{"formula": "Sr3Au2Zn9", "sg": "Immm", "xc": "r2SCAN", "CIE L*": 83, "CIELAB a*": 3, "b* coordinate in CIELAB colour space": -1, "CIELAB chroma C*": 3}
{"formula": "SrRu3Sn6", "sg": "Cmcm", "xc": "r2SCAN", "4d-projected electron count per Ru site in the occupied bands": 7.6, "occupied Ru 4d band centre relative to EF [eV]": -2.23, "5s-projected electron count per Sn site in the occupied bands": 1.5, "occupied Sn 5s band centre relative to EF [eV]": -7.39, "5p-projected electron count per Sn site in the occupied bands": 2.6, "occupied Sn 5p band centre relative to EF [eV]": -3.02}
{"formula": "CsKAuH3", "sg": "P63/mmc", "xc": "r2SCAN", "absolute value of the nuclear quadrupole coupling constant of potassium [MHz]": 0.388, "highest-frequency K NQR line [MHz]": 0.194, "H-site Vzz [×10²¹ V/m²]": 0.86, "electric field gradient asymmetry η at the hydrogen nucleus": 0.16, "absolute value of the nuclear quadrupole coupling constant of hydrogen [MHz]": 0.060, "highest-frequency H NQR line [MHz]": 0.047}
{"formula": "Ag3ReBr8", "sg": "C222", "xc": "r²SCAN+rVV10", "nearest-neighbour Re–Br distance [Å]": 2.51, "nearest-neighbour Ag–Br distance [Å]": 2.65}
{"formula": "BaAu2Al2", "sg": "I4/mmm", "xc": "r2SCAN", "Ba-site Vzz [×10²¹ V/m²]": 2.29, "electric field gradient asymmetry η at the barium nucleus": 0.00, "absolute value of the nuclear quadrupole coupling constant of barium [MHz]": 13.1, "highest-frequency Ba NQR line [MHz]": 6.53, "Al-site Vzz [×10²¹ V/m²]": -0.64, "electric field gradient asymmetry η at the aluminum nucleus": 0.00}
{"formula": "La2PtAu3Ga4", "sg": "P-4m2", "xc": "r2SCAN", "bulk modulus B0 [GPa]": 106}
{"formula": "Sr3ZrF10", "sg": "Cmcm", "xc": "r2SCAN", "energy separation between the two highest valence bands [eV]": 0.05}
{"formula": "Zn2GaV3O8", "sg": "R-3", "xc": "r²SCAN+U", "site-averaged V spin moment (incl. induced contributions) [Bohr magnetons]": 2}